Calculated properties

We ran GGA-PBEsol on a neutral copper antisite on the cobalt site in CuCo2Te4 (I4_1/amd, #141) (28-atom simulation cell, with respect to the elemental phases) and found that its energy of formation is 1.00 eV.

We ran HSE on the (001) surface of Ca3TaN3 (Cmcm) (5.1 Å film) and found that its computed direct band gap is 1.630 eV.